At the DD-PBE0 on HSE06 geometries level, Fe on Ga's site next to Li on Ga's site in wurtzite GaN in P63mc (charge -1, spin 3, about Cs symmetry, nucleus: Ga with 4 N at 1.92 to 1.95 Å, 5.23 Å from the atom with the most spin) (remark: a state with opposed spins is lower; not HSE06's ground state; the isotropic part lacks core polarization) shows an A_iso(⁶⁹Ga) of -15.5 MHz and an anisotropic part (A∥ − a_iso)/2 of the ⁶⁹Ga hyperfine interaction of 0.47 MHz.